Relaxed structures from a DFT study of SiICH3 adsorbed on Si/Ti-terminated C54-TiSi2(131) (axes a < b < c)

They can include metastable forms and reference structures, such as a clean host or a free molecule. Learned potentials proposed many of the starting structures, and made any amorphous part.

A slab (CH3ISi49Ti24), relaxed in rev-vdW-DF2 with the first 36 atoms held:
78
Lattice="11.2998 0 0 -0.3276 9.7828 0 0 0 25" pbc="T T F"
Ti 2.534 0.134 6.02
Si -0.004 1.211 6
Si 8.731 2.317 6.04
Ti 6.192 3.394 6.02
Si 3.653 4.472 6
Si 1.088 5.578 6.04
Ti 9.849 6.655 6.02
Si 7.311 7.733 6
Si 4.746 8.839 6.04
Si 6.667 0.95 6.575
Si 4.103 2.057 6.615
Ti 1.564 3.134 6.596
Si 10.325 4.211 6.575
Si 7.76 5.317 6.615
Ti 5.221 6.395 6.596
Si 2.682 7.472 6.575
Si 0.117 8.578 6.615
Ti 8.879 9.656 6.596
Si 4.083 0.167 8.302
Si 1.518 1.274 8.342
Ti 10.279 2.351 8.322
Si 7.74 3.428 8.302
Si 5.175 4.535 8.342
Ti 2.636 5.612 8.322
Si 0.098 6.689 8.302
Si 8.832 7.796 8.342
Ti 6.294 8.873 8.322
Si 8.189 1.013 8.918
Ti 5.651 2.09 8.898
Si 3.112 3.168 8.878
Si 0.547 4.274 8.918
Ti 9.308 5.351 8.898
Si 6.769 6.428 8.878
Si 4.204 7.535 8.918
Ti 1.666 8.612 8.898
Si 10.427 9.69 8.878
Si 0.509 2.386 10.62
Si 4.173 5.656 10.612
Si 7.829 8.904 10.617
Si 5.593 0.269 10.688
Ti 3.041 1.337 10.686
Si 9.257 3.512 10.678
Ti 6.716 4.586 10.651
Si 1.62 6.779 10.685
Ti 10.361 7.851 10.691
Ti 9.729 1.022 11.223
Si 7.22 2.163 11.209
Ti 2.093 4.296 11.181
Si 10.891 5.391 11.164
Ti 5.742 7.574 11.225
Si 3.239 8.677 11.175
Si 0.946 0.005 11.281
Si 4.62 3.268 11.272
Si 8.27 6.515 11.317
Ti 7.133 0.306 12.878
Si 4.673 1.33 12.941
Ti 10.791 3.534 12.887
Si 8.353 4.528 12.893
Si 5.611 5.69 12.871
Ti 3.161 6.811 12.9
Si 0.721 7.806 12.886
Si 1.96 2.477 12.962
Si 9.259 8.95 13.033
Ti 2.54 0.017 13.447
Si 11.249 1.029 13.484
Si 8.771 2.083 13.539
Ti 6.212 3.304 13.549
Si 3.575 4.301 13.472
Si 1.138 5.345 13.495
Ti 9.929 6.463 13.476
Si 4.696 8.713 13.503
Si 7.118 7.655 13.551
Si 8.18 6.508 15.361
I 6.721 4.384 16.131
H 8.376 8.545 16.737
C 7.935 7.553 16.928
H 6.875 7.682 17.187
H 8.46 7.094 17.78

A slab (CH3ISi49Ti24), relaxed in rev-vdW-DF2 with the first 36 atoms held:
78
Lattice="11.2998 0 0 -0.3276 9.7828 0 0 0 25" pbc="T T F"
Ti 2.534 0.134 6.02
Si -0.004 1.211 6
Si 8.731 2.317 6.04
Ti 6.192 3.394 6.02
Si 3.653 4.472 6
Si 1.088 5.578 6.04
Ti 9.849 6.655 6.02
Si 7.311 7.733 6
Si 4.746 8.839 6.04
Si 6.667 0.95 6.575
Si 4.103 2.057 6.615
Ti 1.564 3.134 6.596
Si 10.325 4.211 6.575
Si 7.76 5.317 6.615
Ti 5.221 6.395 6.596
Si 2.682 7.472 6.575
Si 0.117 8.578 6.615
Ti 8.879 9.656 6.596
Si 4.083 0.167 8.302
Si 1.518 1.274 8.342
Ti 10.279 2.351 8.322
Si 7.74 3.428 8.302
Si 5.175 4.535 8.342
Ti 2.636 5.612 8.322
Si 0.098 6.689 8.302
Si 8.832 7.796 8.342
Ti 6.294 8.873 8.322
Si 8.189 1.013 8.918
Ti 5.651 2.09 8.898
Si 3.112 3.168 8.878
Si 0.547 4.274 8.918
Ti 9.308 5.351 8.898
Si 6.769 6.428 8.878
Si 4.204 7.535 8.918
Ti 1.666 8.612 8.898
Si 10.427 9.69 8.878
Si 0.522 2.395 10.634
Si 4.185 5.634 10.623
Si 7.826 8.906 10.617
Si 5.604 0.253 10.679
Ti 3.047 1.325 10.683
Si 9.265 3.514 10.68
Ti 6.72 4.574 10.65
Si 1.606 6.778 10.671
Ti 10.352 7.855 10.662
Ti 9.724 1.039 11.188
Si 7.228 2.139 11.178
Si 10.883 5.412 11.186
Ti 5.747 7.557 11.209
Si 3.222 8.676 11.193
Si 0.95 0.003 11.265
Si 4.621 3.248 11.288
Ti 2.087 4.304 11.272
Si 8.262 6.519 11.27
Ti 7.15 0.277 12.882
Si 4.667 1.256 12.931
Ti 10.796 3.539 12.896
Si 8.335 4.534 12.889
Si 5.664 5.708 12.946
Ti 3.147 6.783 12.872
Si 0.64 7.846 12.875
Si 1.978 2.435 12.98
Si 9.309 9.002 12.973
Ti 6.217 3.239 13.443
Ti 9.843 6.533 13.442
Si 11.215 1.064 13.464
Si 8.759 2.102 13.525
Si 3.729 4.264 13.489
Si 0.996 5.463 13.49
Si 7.314 7.549 13.452
Si 4.862 8.601 13.486
Ti 2.205 9.76 13.567
Si 3.555 7.386 15.165
I 2.279 9.693 16.293
H 5.161 6.19 16.58
C 4.472 7.027 16.777
H 5.05 7.893 17.125
H 3.761 6.73 17.563

A slab (CH3ISi49Ti24), relaxed in rev-vdW-DF2 with the first 36 atoms held:
78
Lattice="11.2998 0 0 -0.3276 9.7828 0 0 0 25" pbc="T T F"
Ti 2.534 0.134 6.02
Si -0.004 1.211 6
Si 8.731 2.317 6.04
Ti 6.192 3.394 6.02
Si 3.653 4.472 6
Si 1.088 5.578 6.04
Ti 9.849 6.655 6.02
Si 7.311 7.733 6
Si 4.746 8.839 6.04
Si 6.667 0.95 6.575
Si 4.103 2.057 6.615
Ti 1.564 3.134 6.596
Si 10.325 4.211 6.575
Si 7.76 5.317 6.615
Ti 5.221 6.395 6.596
Si 2.682 7.472 6.575
Si 0.117 8.578 6.615
Ti 8.879 9.656 6.596
Si 4.083 0.167 8.302
Si 1.518 1.274 8.342
Ti 10.279 2.351 8.322
Si 7.74 3.428 8.302
Si 5.175 4.535 8.342
Ti 2.636 5.612 8.322
Si 0.098 6.689 8.302
Si 8.832 7.796 8.342
Ti 6.294 8.873 8.322
Si 8.189 1.013 8.918
Ti 5.651 2.09 8.898
Si 3.112 3.168 8.878
Si 0.547 4.274 8.918
Ti 9.308 5.351 8.898
Si 6.769 6.428 8.878
Si 4.204 7.535 8.918
Ti 1.666 8.612 8.898
Si 10.427 9.69 8.878
Si 0.517 2.378 10.636
Ti 6.691 4.591 10.626
Si 4.171 5.654 10.627
Si 7.833 8.922 10.63
Si 5.602 0.26 10.691
Ti 3.052 1.323 10.669
Si 9.255 3.503 10.663
Si 1.613 6.773 10.679
Ti 10.364 7.832 10.68
Si 7.206 2.157 11.207
Ti 2.099 4.298 11.196
Si 10.883 5.387 11.189
Ti 5.75 7.568 11.189
Si 3.247 8.662 11.178
Ti 9.726 1.038 11.275
Si 4.61 3.262 11.29
Si 8.258 6.527 11.257
Si 0.631 9.769 11.275
Si 8.251 4.569 12.763
Ti 7.155 0.289 12.913
Si 4.682 1.289 12.912
Ti 10.773 3.524 12.914
Ti 3.149 6.808 12.895
Si 0.686 7.775 12.92
Si 2.017 2.469 12.966
Si 5.651 5.742 12.951
Si 9.294 8.93 12.984
Si 0.043 0.995 13.435
Ti 2.231 9.767 13.442
Ti 6.199 3.287 13.538
Si 3.614 4.319 13.482
Si 1.127 5.35 13.488
Ti 9.859 6.428 13.518
Si 7.242 7.563 13.526
Si 4.784 8.628 13.523
Si 8.701 2.212 13.557
Si 9.658 4.446 15.191
I 7.07 3.936 16.102
H 0.286 4.076 16.702
C 10.503 3.909 16.809
H 10.329 2.842 17.012
H 10.13 4.5 17.66
